DFT results

Crystal; Space group; Case; Method; Remark; Result
2H-MoTe2; P63/mmc; electrons; PBEsol on HSE06 bands with spin–orbit coupling; -; "drift mobility μd at T = 300 K 140 cm² V⁻¹ s⁻¹; 300 K thermoelectric weighted mobility (μW) 340 cm² V⁻¹ s⁻¹; diffusion coefficient D at 300 K 3.6 cm²/s; momentum relaxation time at 300 K 43 fs; percentage of resistivity due to acoustic-phonon scattering, rounded to the nearest 5 percent 25; conductivity effective mass at 300 K 0.53 mₑ"
scheelite strontium tungstate; -; holes; PBEsol on HSE06 bands with spin–orbit coupling; "The power factor isn't converged with the carriers' mesh of wavevectors; At their thermal speed the carriers would travel less than 0.5 nm between collisions, so transport in bands, which the calculation assumes, doesn't hold"; "drift mobility along the a axis at 300 K 2.8 cm² V⁻¹ s⁻¹; c-axis drift mobility (300 K) 1.1 cm² V⁻¹ s⁻¹"